DFT results

Crystal & Symmetry & System & Theory & Theoretical energy gap [eV] \\
\hline
TlInF3 & C2/m & (110) surface, 16.7 Å film & HSEsol & 3.25 \\
cubic ScPdAuZn(110) surface & #216 & 11.3 Å film & DFT-LDA & 0.00 \\